Ca6CuPtAu (P312) by OFR2 (remark: doubtful: it includes the strain energy of another functional's geometry) => energy of mixing ΔE_mix (reference states: Ca6Pt2Au and Ca6Cu2Au, both in space group P-31m) -2.962 meV/atom